Simulation summary

At the r2SCAN meta-GGA level, orthorhombic Ba₃AlGe₃ (space group Imm2, orthorhombic) shows a density of states at the Fermi energy of 0.39 per eV per atom.
According to r2SCAN meta-GGA, tetragonal LaZr₄Zn₅ (space group P4/mmm, tetragonal) has a density of states at the Fermi energy of 0.47 per eV per atom.
According to r2SCAN meta-GGA, tetragonal LaZn₂Ge₂ (space group P4/nmm, tetragonal) has a density of states at the Fermi energy of 0.25 per eV per atom.
According to r2SCAN meta-GGA, tetragonal Ti₄Ni₁₅Pd (space group P4/mmm, tetragonal) has a density of states at the Fermi energy of 0.54 per eV per atom.
At the r2SCAN meta-GGA level, tetragonal Ni₂Pt₃Au (space group P4/mmm, tetragonal) shows a density of states at the Fermi energy of 0.86 per eV per atom.
At the r2SCAN meta-GGA level, monoclinic Hf₆P₂N (space group C2/m, monoclinic) shows a density of states at the Fermi energy of 0.43 per eV per atom.
At the r2SCAN+rVV10 level, TbNpPo4 (space group Imm2) shows a density of states at the Fermi energy of 0.37 per eV per atom.
At the r2SCAN meta-GGA level, monoclinic Y₄CoGa (space group C2/c, monoclinic) shows a density of states at the Fermi energy of 0.65 per eV per atom.